Simulation summary

Q: What does r²SCAN give for CsLaHfO4 [P4/nmm]?
A: The density is 7.03 g/cm³ and the cohesive energy is 6.51 eV/atom.

Q: What does PBE give for AlO2H [Pnnm]?
A: The density is 3.51 g/cm³, the energy above competing phases is 49 meV/atom and the cohesive energy is 5.22 eV/atom.
In the lab, AlO2H (diaspore, Pnma) shows a density of 3.38 g/cm³ (298 K).